DFT results

GGA-PBEsol predicts that a two-dimensional structure of Sn4SO3 (remark: doubtful: the cell and its end members may not have kept one structure) has an alloy formation energy referenced to the corresponding SnO and SnS sheets of 107.4 meV per atom.